Calculated properties

1. gaseous GaMe2(hmds), name: (bis(trimethylsilyl)amido)dimethylgallium: binary-encounter-Bethe (BEB) theory on Hartree-Fock orbitals with an ωB97M-V threshold (remark: not checked against measurements) electron energy E<sub>max</sub> at peak ionization cross section 73 eV